Calculated properties

* gaseous ZrCl4(OH2), name: aquatetrachlorozirconium: ωB97X-D3(BJ) largest Cl–Zr–O bond angle 172 degrees